Relaxed structures from a DFT study of an N vacancy near the interface of Si3N4 on GaN(1-100)

They can include metastable forms and reference structures, such as a clean host or a free molecule. Learned potentials proposed many of the starting structures, and made any amorphous part.

A periodic cell (Ga80H18N149Si50, charge +1), relaxed in HSE06:
297
Lattice="12.7344 0 0 0 10.3688 0 -0.7444 -0.0573 24.4299" pbc="T T T"
Ga 4.674 2.396 0.447
Ga 7.786 2.556 0.449
N 4.543 4.453 0.505
Ga 10.93 2.399 0.568
N 1.414 9.591 0.624
Ga 1.454 2.501 0.658
N 1.278 4.542 0.663
N 7.68 4.572 0.673
N 10.824 9.644 0.749
N 10.819 4.409 0.767
N 4.716 9.663 0.832
Ga 1.26 7.661 0.897
Ga 4.529 7.722 0.899
Ga 7.705 7.674 0.95
Ga 10.824 7.676 0.951
N 7.758 9.615 0.978
Ga 12.53 10.304 1.544
N 3.088 1.909 1.598
N 9.319 1.915 1.568
N 12.545 1.889 1.576
N 6.243 1.96 1.569
Ga 2.936 5.114 1.561
Ga 3.022 10.317 1.639
Ga 6.094 5.1 1.667
Ga 9.262 5.103 1.738
Ga 12.437 5.11 1.692
N 2.898 7.062 1.742
Ga 6.205 0.021 1.779
N 6.081 7.037 1.813
Ga 9.332 10.347 1.763
N 9.261 7.039 1.887
N 12.412 7.067 1.853
Ga 3.019 2.538 3.445
Ga 6.177 2.546 3.449
Ga 12.522 2.515 3.447
N 2.963 4.493 3.43
N 12.524 9.691 3.439
Ga 9.332 2.53 3.457
N 6.124 4.487 3.497
N 12.491 4.468 3.514
N 2.974 9.677 3.473
N 9.299 4.47 3.551
Ga 2.932 7.711 3.56
Ga 6.119 7.725 3.602
Ga 12.475 7.732 3.623
N 6.159 9.69 3.578
N 9.345 9.685 3.574
Ga 9.301 7.723 3.652
N 1.401 1.911 4.38
N 4.589 1.912 4.412
N 7.752 1.91 4.419
N 10.934 1.904 4.403
Ga 1.37 5.119 4.403
Ga 4.532 5.133 4.42
Ga 1.377 10.326 4.386
Ga 4.549 10.328 4.439
Ga 10.958 10.322 4.431
Ga 7.71 5.131 4.458
Ga 10.906 5.118 4.46
N 1.352 7.077 4.483
N 4.518 7.087 4.488
N 7.697 7.081 4.526
N 10.896 7.074 4.536
Ga 7.751 10.33 4.474
Ga 1.39 2.543 6.24
N 1.379 9.685 6.236
Ga 7.754 2.549 6.271
Ga 10.938 2.536 6.264
Ga 4.577 2.554 6.262
N 1.384 4.495 6.258
N 4.556 4.506 6.27
N 7.727 4.497 6.294
N 10.916 4.486 6.301
Ga 1.367 7.724 6.301
Ga 4.543 7.735 6.311
Ga 7.719 7.731 6.338
Ga 10.908 7.72 6.343
N 4.549 9.694 6.272
N 7.754 9.686 6.291
N 10.955 9.68 6.273
N -0.193 1.904 7.201
N 2.977 1.922 7.195
N 6.163 1.927 7.216
N 9.35 1.908 7.208
Ga -0.21 5.12 7.195
Ga 2.969 5.141 7.202
Ga 6.143 5.146 7.218
Ga 9.317 5.125 7.225
N 2.954 7.095 7.223
N 6.126 7.1 7.247
N 9.306 7.079 7.248
N 12.513 7.076 7.223
Ga -0.19 10.317 7.19
Ga 2.955 10.334 7.176
Ga 6.153 10.34 7.166
Ga 9.357 10.321 7.175
Ga 2.99 2.576 9.037
N -0.2 4.477 9.042
Ga -0.234 7.714 9.04
Ga 2.961 7.748 9.039
N -0.174 9.672 9.033
N 2.968 9.706 9.015
N 6.168 9.717 8.982
N 9.357 9.671 8.993
Ga -0.183 2.527 9.055
Ga 9.361 2.543 9.057
Ga 6.182 2.584 9.062
N 2.992 4.525 9.059
N 6.163 4.527 9.065
N 9.308 4.49 9.076
Ga 9.291 7.715 9.073
Ga 6.14 7.76 9.071
Ga 4.58 0.027 9.862
N 10.896 7.04 9.941
N 1.361 7.086 9.947
Ga 7.771 10.343 9.877
Ga 10.947 10.281 9.914
N 1.422 1.906 10.017
N 7.784 1.94 10.02
N 10.963 1.87 9.999
N 4.573 1.986 9.998
Ga 1.386 5.125 9.966
Ga 7.725 5.148 10.048
Ga 10.924 5.087 9.954
Ga 4.592 5.176 10.002
N 4.541 7.127 9.984
N 7.701 7.1 10.046
Ga 1.405 10.32 9.988
N 4.635 9.78 11.637
Ga 1.311 7.74 11.74
N 10.966 9.583 11.703
N 7.785 9.689 11.652
Ga 11 2.465 11.847
Ga 4.606 2.681 11.839
N 10.923 4.402 11.776
N 1.415 4.467 11.806
Ga 10.838 7.64 11.753
Ga 4.499 7.827 11.779
Ga 1.473 2.523 11.855
Ga 7.821 2.598 11.871
N 7.689 4.545 11.929
N 4.639 4.628 11.871
Ga 7.659 7.763 11.892
N 1.442 9.703 11.861
Ga 6.241 0.048 12.539
N 6.201 1.969 12.65
N -0.291 6.969 12.619
Ga 9.38 10.135 12.638
Ga -0.217 4.969 12.73
Ga 2.973 5.186 12.742
N 2.862 7.116 12.709
Ga 3.162 -0.027 12.75
N -0.097 1.849 12.834
Ga 9.357 4.966 12.802
N 9.276 6.951 12.777
Ga -0.212 10.237 12.758
N 9.46 1.723 12.87
N 3.088 1.943 12.942
N 6.01 7.38 12.94
Ga 6.136 5.314 13.047
H 6.172 2.146 13.654
N 3.853 9.181 14.131
H 11.879 9.906 14.139
Si 2.669 8.01 14.225
N 8.982 9.216 14.238
Si -0.29 7.464 14.267
N 9.359 3.894 14.416
N -0.325 4.056 14.402
N 3.237 4.38 14.39
Si 9.286 7.555 14.449
Si 5.458 8.563 14.352
N 6.379 9.977 14.368
Si -0.015 2.423 14.507
Si 9.572 2.214 14.563
Si 3.018 2.697 14.583
N 1.051 8.521 14.582
N 10.893 7.525 14.948
N 6.053 5.031 15.003
H 11.339 0.682 15.158
Si 7.87 10.046 15.191
N 1.522 2.196 15.313
N 11.311 1.679 15.434
N 0.314 6.352 15.38
Si 4.511 4.463 15.529
N 8.431 6.351 15.51
N 8.576 1.25 15.632
N 2.848 7.219 15.715
N 4.329 2.685 15.792
N 5.568 7.603 15.764
Si 9.185 4.729 15.885
Si -0.348 4.919 15.86
H 10.962 7.289 15.929
Si 6.759 6.339 16.052
Si 1.244 7.544 16.096
H 7.28 3.629 16.414
N 10.791 4.896 16.529
N 7.675 9.084 16.571
Si 4.18 7.159 16.701
H 6.701 8.83 16.698
N 2.27 0.14 16.847
N 8.195 3.614 16.861
Si 1.769 1.812 17.009
N 4.267 5.413 16.979
H 1.58 5.124 17.142
Si 8.549 1.939 17.273
N 0.657 4.723 17.253
Si 11.525 1.423 17.438
Si 4.475 2.27 17.462
N 0.718 8.135 17.559
H 9.897 9.79 17.652
N 12.007 10.132 17.66
Si 1.007 9.842 17.794
N 0.286 2.161 17.87
N 6.605 6.285 17.913
N 4.788 0.623 18.019
Si 8.513 9.493 17.978
N 10.102 2.179 18.085
N 2.893 2.55 18.111
Si 10.906 5.375 18.148
N 3.811 8.144 18.089
Si 3.411 9.884 18.094
N 5.646 3.327 18.233
N 7.728 0.719 18.314
Si 5.353 5.127 18.263
N 10.905 7.079 18.323
Si 11.955 8.401 18.367
Si 0.433 3.757 18.634
H 2.303 6.209 18.784
Si 6.19 0.296 19.032
N 9.398 5.117 19.011
N 8.466 8.092 18.98
N 11.628 4.185 19.192
N 2.025 9.942 19.196
Si 6.86 7.526 19.276
Si 10.045 3.467 19.405
Si 9.544 6.846 19.418
Si 3.341 7.039 19.392
N 6.043 9.023 19.391
N 4.7 5.889 19.705
Si 2.799 2.88 19.845
Si 5.838 2.792 19.906
N 1.595 4.14 19.863
H 7.6 4.321 19.888
N -0.356 8.734 19.977
H 5.374 8.953 20.153
N 6 1.181 20.507
N 4.347 3.291 20.474
Si 1.349 9.05 20.474
N 7.057 3.781 20.561
N 2.639 7.856 20.756
N 9.523 2.674 20.893
H 12.06 3.206 20.891
N 2.222 1.804 21.022
N 9.967 6.877 21.038
N 6.867 7.222 20.99
Si 4.709 4.829 21.096
H 10.643 6.14 21.248
N -0.583 2.294 21.319
H 6.944 6.257 21.268
Si 11.721 9.663 21.311
Si 1.688 4.942 21.43
H 2.973 1.34 21.522
Si 10.67 1.509 21.607
N 0.613 9.818 21.836
Si 8.076 3.141 21.854
N 3.28 5.178 21.873
Si 0.959 2.238 22.091
Si 5.881 0.986 22.294
N 1.081 6.342 22.319
H 11.485 3.856 22.389
Si 9.77 7.774 22.445
Si 6.929 8.242 22.444
Si 2.523 7.447 22.461
N 1.098 3.86 22.571
N 5.544 4.857 22.642
N 8.513 8.999 22.668
N 10.99 8.955 22.674
N 5.724 9.562 22.654
N 8.442 4.528 22.838
N 11.392 4.764 22.831
N 7.127 2.054 22.898
N 2.645 9.173 23.076
N 4.414 1.232 23.283
N 10.139 1.289 23.276
Si 0.275 5.132 23.393
Si 4.036 5.285 23.412
Si 1.192 10.072 23.402
Si 6.98 5.286 23.489
Si 4.158 9.895 23.509
Si 9.825 9.973 23.455
N 1.03 1.385 23.556
Si 9.915 5.083 23.594
N 3.668 6.915 23.634
N 6.884 6.989 23.629
N 9.851 6.739 23.767
H -0.009 6.775 24.074
H 6.972 9.825 24.427

A periodic cell (Ga80H18N149Si50, net moment 1 μB), relaxed in HSE06:
297
Lattice="12.7344 0 0 0 10.3688 0 -0.7444 -0.0573 24.4299" pbc="T T T"
H 7.72 9.885 0.001
Ga 4.679 2.396 0.449
Ga 7.79 2.558 0.453
N 4.553 4.453 0.515
Ga 10.935 2.397 0.57
N 1.422 9.595 0.638
Ga 1.465 2.508 0.679
N 1.287 4.548 0.686
N 7.687 4.576 0.683
N 10.826 4.409 0.777
N 10.831 9.641 0.765
N 4.724 9.669 0.846
Ga 1.266 7.665 0.906
Ga 4.539 7.728 0.916
Ga 7.711 7.678 0.953
Ga 10.83 7.676 0.96
N 7.763 9.619 0.983
N 3.099 1.916 1.615
N 9.323 1.919 1.575
N 12.551 1.893 1.584
N 6.248 1.966 1.574
Ga 2.946 5.119 1.57
Ga 3.03 10.325 1.65
Ga 12.535 10.308 1.551
Ga 6.101 5.105 1.673
Ga 9.269 5.107 1.743
Ga 12.442 5.115 1.701
Ga 6.213 0.028 1.787
N 6.092 7.042 1.825
N 2.905 7.069 1.751
Ga 9.336 10.352 1.768
N 9.265 7.043 1.895
N 12.418 7.071 1.864
N 2.966 4.502 3.438
N 12.526 9.699 3.447
Ga 3.023 2.548 3.455
Ga 9.332 2.538 3.46
Ga 12.523 2.523 3.452
Ga 6.178 2.554 3.452
N 6.125 4.494 3.502
N 12.492 4.475 3.523
N 2.975 9.684 3.481
N 9.299 4.478 3.556
Ga 2.934 7.72 3.568
Ga 6.123 7.734 3.61
Ga 12.477 7.741 3.631
N 6.16 9.698 3.584
N 9.345 9.693 3.58
Ga 9.301 7.731 3.659
N 1.403 1.92 4.382
N 4.592 1.92 4.415
N 7.751 1.919 4.42
N 10.933 1.912 4.404
Ga 1.371 5.129 4.408
Ga 4.534 5.143 4.425
Ga 1.377 10.335 4.392
Ga 4.55 10.338 4.444
Ga 10.957 10.331 4.436
Ga 7.71 5.14 4.463
Ga 10.906 5.127 4.464
N 1.354 7.086 4.489
N 4.52 7.096 4.493
N 7.699 7.09 4.533
N 10.897 7.083 4.54
Ga 7.751 10.34 4.48
Ga 1.388 2.554 6.241
N 1.376 9.696 6.238
Ga 10.934 2.547 6.264
Ga 4.574 2.566 6.262
Ga 7.746 2.561 6.273
N 1.381 4.507 6.259
N 4.552 4.518 6.27
N 7.72 4.508 6.295
N 10.911 4.497 6.301
Ga 1.364 7.736 6.308
Ga 4.539 7.747 6.317
Ga 7.715 7.742 6.345
Ga 10.904 7.732 6.349
N 4.543 9.703 6.273
N 7.746 9.697 6.293
N 10.95 9.691 6.275
Ga 6.145 -0.017 7.17
N -0.197 1.916 7.191
N 2.976 1.933 7.188
N 6.155 1.938 7.213
N 9.343 1.92 7.197
Ga -0.215 5.133 7.196
Ga 9.311 5.138 7.226
Ga 2.966 5.153 7.204
Ga 6.136 5.158 7.222
N 2.951 7.107 7.226
N 6.121 7.112 7.25
N 9.302 7.092 7.249
N 12.509 7.089 7.224
Ga -0.194 10.33 7.192
Ga 2.951 10.345 7.18
Ga 9.35 10.334 7.176
Ga -0.189 2.541 9.049
Ga 2.985 2.588 9.032
Ga 9.347 2.557 9.049
N -0.207 4.492 9.034
Ga -0.241 7.729 9.046
Ga 2.953 7.76 9.048
N -0.181 9.686 9.029
N 2.961 9.716 9.014
N 6.15 9.728 8.98
N 9.343 9.684 8.987
Ga 6.166 2.597 9.064
N 2.986 4.537 9.053
N 6.146 4.54 9.062
N 9.295 4.505 9.068
Ga 9.283 7.73 9.079
Ga 6.129 7.772 9.079
Ga 4.567 0.038 9.872
Ga 7.755 -0.011 9.872
Ga 10.914 5.104 9.948
N 10.891 7.057 9.941
Ga 10.935 10.299 9.906
N 1.421 1.918 9.991
N 10.951 1.886 9.968
N 4.558 1.998 10.003
N 7.763 1.953 9.996
Ga 1.38 5.141 9.962
Ga 4.578 5.185 10.012
Ga 7.71 5.162 10.043
N 1.353 7.102 9.951
N 4.532 7.136 9.99
N 7.692 7.114 10.041
Ga 1.399 10.332 9.991
N 7.758 9.697 11.639
N 4.616 9.789 11.645
N 10.946 9.603 11.686
Ga 1.468 2.542 11.83
Ga 10.981 2.477 11.822
N 10.909 4.419 11.755
N 1.41 4.486 11.788
Ga 10.831 7.661 11.761
Ga 1.298 7.752 11.754
Ga 4.483 7.835 11.791
Ga 7.803 2.609 11.856
Ga 4.579 2.686 11.859
N 4.616 4.633 11.878
N 7.663 4.561 11.908
Ga 7.651 7.776 11.897
N 1.435 9.709 11.855
Ga 6.226 0.058 12.544
N 6.181 1.979 12.643
N -0.301 6.99 12.635
Ga 9.36 10.166 12.615
N -0.089 1.875 12.747
Ga -0.23 4.988 12.713
N 2.85 7.12 12.719
Ga -0.228 10.267 12.741
Ga 3.14 -0.022 12.764
N 9.39 1.758 12.782
Ga 9.338 4.979 12.785
Ga 2.951 5.188 12.757
N 9.269 6.961 12.766
N 6 7.386 12.94
N 3.055 1.947 12.958
Ga 6.124 5.317 13.042
H 6.169 2.159 13.647
N 3.842 9.18 14.141
H 11.951 9.885 14.124
Si 2.662 8.004 14.245
N 8.963 9.222 14.2
Si -0.303 7.469 14.297
Si -0.092 2.415 14.448
N 9.32 3.91 14.369
N -0.304 4.076 14.36
N 3.193 4.373 14.404
Si 9.272 7.566 14.443
Si 5.452 8.568 14.358
N 6.369 9.982 14.371
Si 9.592 2.219 14.498
Si 2.947 2.689 14.615
N 1.053 8.495 14.626
N 6.025 5.025 14.992
N 10.874 7.541 14.964
N 11.18 1.795 15.109
Si 7.876 10.061 15.177
N 1.441 2.173 15.343
N 0.277 6.337 15.414
H 11.188 0.855 15.486
Si 4.486 4.45 15.527
N 8.418 6.348 15.49
N 8.572 1.258 15.6
N 2.854 7.188 15.72
N 4.291 2.677 15.797
Si -0.368 4.876 15.85
N 5.567 7.598 15.764
Si 9.178 4.712 15.853
H 10.936 7.264 15.935
Si 6.755 6.328 16.039
Si 1.248 7.495 16.116
H 7.3 3.583 16.391
N 10.772 4.887 16.525
N 7.7 9.065 16.542
Si 4.186 7.145 16.706
H 6.725 8.812 16.674
N 8.211 3.603 16.847
N 2.242 0.123 16.883
N 4.268 5.399 16.986
Si 1.69 1.787 17.06
H 1.576 5.006 17.11
Si 8.601 1.925 17.25
N 0.646 4.622 17.235
Si 4.451 2.263 17.465
N 0.748 8.07 17.597
H 9.908 9.793 17.623
Si 1.019 9.775 17.834
N 12.023 10.034 17.84
N 6.606 6.277 17.905
N 4.781 0.617 18.028
Si 8.526 9.482 17.953
N 0.298 2.092 18.083
N 2.876 2.541 18.117
N 3.822 8.131 18.095
Si 3.412 9.873 18.11
N 10.074 2.173 18.171
N 5.637 3.313 18.237
Si 10.878 5.338 18.151
N 7.73 0.694 18.29
Si 5.363 5.113 18.26
N 10.917 7.038 18.356
Si 11.564 1.232 18.477
Si 12.011 8.31 18.464
Si 0.418 3.743 18.676
H 2.319 6.199 18.811
Si 6.204 0.288 19.019
N 9.37 5.105 19.029
N 8.474 8.081 18.967
N 11.61 4.184 19.229
N 2.045 9.899 19.232
Si 6.867 7.52 19.268
Si 10.009 3.465 19.439
Si 9.542 6.832 19.427
Si 3.365 7.028 19.404
N 6.051 9.016 19.39
N 4.725 5.878 19.709
Si 2.787 2.886 19.845
Si 5.831 2.781 19.907
N 1.595 4.164 19.889
H 7.591 4.315 19.901
N -0.303 8.6 20.084
H 5.365 8.942 20.135
N 6.007 1.171 20.507
N 4.341 3.284 20.485
Si 1.384 9.015 20.519
N 7.049 3.772 20.574
N 2.69 7.84 20.787
N 9.522 2.674 20.943
H 12.071 3.189 20.906
N 2.204 1.812 21.022
N 6.882 7.222 20.99
Si 4.73 4.82 21.1
N 9.966 6.873 21.05
H 10.665 6.154 21.245
H 6.964 6.257 21.269
Si 11.755 9.637 21.338
H 2.945 1.296 21.482
N -0.585 2.341 21.452
Si 1.713 4.953 21.45
Si 10.683 1.5 21.619
Si 8.076 3.138 21.871
N 3.307 5.202 21.881
N 0.643 9.841 21.853
Si 0.985 2.255 22.134
Si 5.887 0.982 22.293
N 1.107 6.349 22.35
H 11.52 3.85 22.421
Si 6.941 8.241 22.443
Si 2.56 7.431 22.483
Si 9.782 7.768 22.457
N 1.153 3.874 22.613
N 5.561 4.847 22.654
N 11.009 8.941 22.702
N 8.528 8.996 22.676
N 5.736 9.559 22.664
N 7.128 2.051 22.911
N 8.451 4.527 22.852
N 11.418 4.766 22.855
N 2.661 9.162 23.098
N 4.424 1.228 23.292
N 10.147 1.278 23.297
Si 0.297 5.138 23.413
Si 4.058 5.284 23.423
Si 1.215 10.076 23.42
Si 6.993 5.287 23.497
Si 4.171 9.893 23.52
Si 9.839 9.967 23.467
N 1.074 1.389 23.589
Si 9.932 5.08 23.6
N 6.894 6.99 23.634
N 3.703 6.913 23.659
N 9.854 6.735 23.781
H -0.006 6.782 24.087

A periodic cell (Ga80H18N149Si50, charge -1), relaxed in HSE06:
297
Lattice="12.7344 0 0 0 10.3688 0 -0.7444 -0.0573 24.4299" pbc="T T T"
H 7.749 9.869 0.006
Ga 4.686 2.371 0.455
Ga 7.818 2.52 0.45
N 4.567 4.429 0.52
Ga 10.92 2.36 0.555
Ga 1.463 2.478 0.693
N 1.297 4.527 0.699
N 7.705 4.547 0.675
N 1.433 9.579 0.661
N 10.837 4.397 0.792
N 10.841 9.605 0.783
Ga 1.272 7.647 0.913
Ga 4.55 7.712 0.928
Ga 7.731 7.654 0.938
N 4.734 9.652 0.862
Ga 10.844 7.66 0.953
N 7.776 9.597 0.988
Ga 12.525 10.297 1.545
N 3.109 1.901 1.633
N 6.255 1.947 1.579
N 9.311 1.91 1.63
N 12.562 1.878 1.609
Ga 2.957 5.101 1.571
Ga 6.123 5.085 1.665
Ga 9.283 5.084 1.741
Ga 12.443 5.094 1.705
Ga 3.037 10.312 1.66
Ga 6.229 0.011 1.787
N 6.11 7.023 1.826
N 2.916 7.051 1.762
Ga 9.356 10.342 1.766
N 9.275 7.02 1.894
N 12.429 7.048 1.875
N 2.973 4.491 3.446
Ga 3.027 2.537 3.462
Ga 6.186 2.54 3.45
Ga 9.329 2.528 3.475
Ga 12.526 2.509 3.456
N 6.133 4.482 3.503
N 12.497 4.462 3.536
N 2.981 9.672 3.494
N 12.53 9.688 3.459
N 9.303 4.47 3.568
Ga 2.939 7.708 3.571
Ga 6.134 7.722 3.606
Ga 12.481 7.732 3.631
N 6.167 9.686 3.591
N 9.347 9.68 3.59
Ga 9.308 7.72 3.65
N 1.409 1.911 4.397
N 4.598 1.912 4.425
N 7.747 1.911 4.442
N 10.937 1.903 4.42
Ga 1.375 5.12 4.409
Ga 4.542 5.135 4.422
Ga 1.379 10.327 4.394
Ga 4.557 10.329 4.445
Ga 10.96 10.322 4.437
Ga 7.716 5.133 4.462
Ga 10.91 5.12 4.465
N 1.359 7.078 4.497
N 4.53 7.088 4.497
N 7.706 7.082 4.538
N 10.901 7.075 4.546
Ga 7.758 10.332 4.482
Ga 1.39 2.551 6.245
N 1.377 9.692 6.246
Ga 10.936 2.544 6.267
Ga 4.576 2.562 6.264
Ga 7.744 2.558 6.279
N 1.384 4.504 6.266
N 4.554 4.514 6.273
N 7.72 4.506 6.302
N 10.912 4.495 6.309
Ga 1.365 7.733 6.308
Ga 4.542 7.743 6.315
Ga 7.717 7.739 6.344
Ga 10.905 7.73 6.348
N 4.545 9.7 6.279
N 7.746 9.693 6.302
N 10.951 9.688 6.284
Ga 6.145 -0.018 7.171
N -0.194 1.915 7.2
N 2.978 1.932 7.196
N 6.153 1.937 7.223
N 9.343 1.92 7.205
Ga -0.213 5.132 7.196
Ga 9.311 5.138 7.226
Ga 2.967 5.152 7.204
Ga 6.136 5.158 7.222
N 2.953 7.106 7.23
N 12.511 7.088 7.229
Ga -0.194 10.329 7.194
Ga 2.952 10.345 7.181
Ga 9.351 10.334 7.177
N 6.123 7.111 7.253
N 9.304 7.091 7.253
Ga 2.983 2.591 9.035
N -0.208 4.496 9.037
Ga -0.243 7.734 9.046
Ga 2.95 7.763 9.048
N -0.183 9.69 9.034
N 2.957 9.719 9.017
N 6.145 9.731 8.984
N 9.341 9.689 8.991
Ga -0.19 2.545 9.05
Ga 6.161 2.6 9.067
Ga 9.345 2.561 9.051
N 2.983 4.54 9.056
N 6.142 4.544 9.065
N 9.293 4.51 9.071
Ga 9.282 7.734 9.078
Ga 6.126 7.776 9.078
Ga 4.562 0.043 9.872
Ga 7.751 -0.004 9.87
Ga 10.912 5.111 9.946
N 10.889 7.064 9.942
Ga 10.933 10.305 9.907
N 1.42 1.923 9.996
N 10.949 1.892 9.97
N 4.554 2.003 10.011
N 7.759 1.959 9.996
Ga 1.377 5.147 9.963
Ga 4.574 5.189 10.014
Ga 7.706 5.169 10.042
N 1.351 7.107 9.955
N 4.528 7.141 9.992
N 7.689 7.12 10.041
Ga 1.395 10.337 9.994
N 7.751 9.707 11.637
N 4.604 9.796 11.645
N 10.942 9.613 11.688
Ga 1.462 2.55 11.835
Ga 10.978 2.489 11.82
N 10.906 4.43 11.751
N 1.404 4.494 11.789
Ga 10.827 7.672 11.76
Ga 1.291 7.76 11.758
Ga 4.474 7.841 11.792
Ga 7.797 2.619 11.853
Ga 4.569 2.692 11.867
N 4.608 4.639 11.88
N 7.655 4.571 11.905
Ga 7.643 7.786 11.895
N 1.426 9.718 11.858
Ga 6.215 0.066 12.537
N 6.176 1.988 12.642
N -0.308 6.999 12.636
Ga 9.354 10.18 12.612
N -0.094 1.89 12.75
Ga -0.236 4.998 12.715
N 2.841 7.126 12.722
Ga -0.235 10.281 12.749
Ga 3.129 -0.014 12.767
N 9.384 1.772 12.77
Ga 9.332 4.994 12.777
Ga 2.943 5.194 12.76
N 9.263 6.975 12.76
N 5.992 7.394 12.936
N 3.045 1.954 12.966
Ga 6.116 5.327 13.042
H 6.168 2.162 13.647
N 3.827 9.187 14.14
H 11.936 9.91 14.129
N 8.946 9.237 14.192
Si -0.312 7.481 14.298
Si 2.648 8.011 14.25
N 9.319 3.929 14.355
N -0.306 4.095 14.363
N 3.18 4.38 14.408
Si 9.26 7.582 14.437
Si 5.436 8.575 14.355
N 6.348 9.99 14.36
Si 9.577 2.236 14.486
Si -0.104 2.432 14.454
Si 2.93 2.697 14.629
N 1.041 8.514 14.618
N 6.009 5.037 14.986
N 10.863 7.564 14.956
N 11.162 1.81 15.093
Si 7.855 10.078 15.163
N 1.422 2.185 15.354
N 0.268 6.362 15.424
H 11.167 0.897 15.527
Si 4.475 4.457 15.529
N 8.4 6.368 15.471
N 8.532 1.284 15.562
N 2.832 7.208 15.732
N 4.278 2.687 15.803
Si 9.164 4.736 15.839
N 5.546 7.606 15.758
Si -0.377 4.897 15.855
H 10.924 7.308 15.933
Si 6.742 6.343 16.038
Si 1.226 7.535 16.129
H 7.255 3.639 16.316
N 10.756 4.93 16.51
N 7.677 9.081 16.526
Si 4.17 7.152 16.711
H 6.699 8.85 16.67
N 8.151 3.644 16.798
N 2.197 0.144 16.913
N 4.26 5.405 16.985
Si 1.653 1.809 17.085
H 1.577 5.001 17.094
Si 8.555 1.969 17.205
N 0.645 4.628 17.232
Si 4.435 2.269 17.476
N 0.709 8.123 17.592
H 9.886 9.822 17.587
N 6.593 6.29 17.894
Si 8.508 9.51 17.934
Si 0.976 9.822 17.89
N 4.756 0.618 18.022
N 10.037 2.246 18.033
N 11.984 10.075 17.965
N 0.269 2.105 18.117
N 2.861 2.555 18.125
Si 10.857 5.381 18.14
N 3.807 8.135 18.098
Si 3.384 9.877 18.118
N 5.63 3.314 18.245
N 7.7 0.717 18.265
Si 5.362 5.111 18.257
N 10.896 7.077 18.353
Si 11.999 8.333 18.508
Si 11.478 1.306 18.556
Si 0.401 3.762 18.685
H 2.315 6.204 18.814
Si 6.182 0.293 19.013
N 9.344 5.147 19.001
N 8.46 8.111 18.954
N 11.586 4.219 19.2
Si 6.861 7.532 19.26
N 2.042 9.891 19.261
Si 9.974 3.485 19.364
Si 9.526 6.864 19.429
Si 3.37 7.022 19.409
N 6.033 9.018 19.382
N 4.727 5.874 19.704
Si 5.846 2.777 19.925
Si 2.788 2.886 19.856
N 1.591 4.165 19.9
H 7.616 4.289 19.94
N -0.266 8.531 20.128
H 5.359 8.949 20.139
N 5.984 1.155 20.507
N 4.348 3.291 20.486
Si 1.409 8.983 20.545
N 7.093 3.716 20.599
N 9.543 2.604 20.817
N 2.716 7.821 20.805
Si 10.912 1.404 20.888
H -0.53 3.218 20.95
N 2.258 1.797 21.047
N 6.883 7.214 20.976
Si 4.738 4.822 21.102
N 9.962 6.911 21.051
H 6.991 6.248 21.244
H 10.655 6.183 21.235
N -0.509 2.337 21.45
Si 11.798 9.576 21.378
H 3.039 1.364 21.528
Si 1.725 4.935 21.467
Si 8.171 3.036 21.878
N 3.32 5.221 21.884
N 0.676 9.8 21.882
Si 1.027 2.223 22.157
Si 5.886 0.959 22.297
N 1.111 6.322 22.367
Si 6.952 8.223 22.443
H 11.514 3.751 22.484
Si 2.581 7.39 22.498
Si 9.778 7.795 22.478
N 1.203 3.846 22.639
N 5.574 4.826 22.649
N 8.514 8.992 22.686
N 10.983 8.989 22.725
N 5.73 9.531 22.664
N 8.49 4.473 22.843
N 7.114 2.024 22.909
N 11.44 4.702 22.864
N 2.675 9.118 23.128
N 4.422 1.201 23.299
N 9.992 1.338 23.384
Si 0.309 5.092 23.421
Si 4.08 5.262 23.431
Si 1.239 10.047 23.447
Si 7.025 5.242 23.477
Si 4.179 9.864 23.53
Si 9.815 10.061 23.474
N 1.126 1.361 23.613
Si 9.957 5.051 23.602
N 6.918 6.951 23.621
N 3.724 6.887 23.679
N 9.889 6.715 23.768
H 0.012 6.78 24.089
